First-principles data

Calculations on tetragonal Co1 Pt4 [No. 139] (-1.6% biaxial strain in the (001) plane) with MACE-MPA-0 (machine-learned potential) yield a volume of 15 Å³ per atom.
With BEEF-vdW, we obtain for tetragonal La6 O2 Sn3 [No. 139] a volume of 30 Å³ per atom.
Calculations on Al2GeS [I-42d] (at 2 GPa) with optB88-vdW yield a volume of 22 Å³ per atom.
Calculations on rhombohedral C2 Cr2 N3 V3 [No. 160] with MACE-MPA-0 (machine-learned potential) yield a volume of 9 Å³ per atom.
Calculations on monoclinic O4 Ta1 Ti1 [No. 13] with r2SCAN meta-GGA yield a volume of 11 Å³ per atom.
With MS1, we obtain for tetragonal Be1 In2 N4 Si1 [No. 121] a volume of 12 Å³ per atom.
Calculations on tetragonal Ag1 Cu1 Ga1 In1 Se4 [No. 82] (+3% biaxial strain in the (100) plane) with DFT (PBEsol) yield a volume of 25 Å³ per atom.
With r2SCAN meta-GGA, we obtain for monoclinic Ge1 Pb4 Sn1 [No. 8] (at 2 GPa) a volume of 35 Å³ per atom.